compound, space group, case, functional, DOS near EF (about ±0.2 eV) [states/eV per atom]
YCu2Ga2, P4/nmm, "(100)-oriented surface, thickness t = 4.0 Å", HSE06, 0.566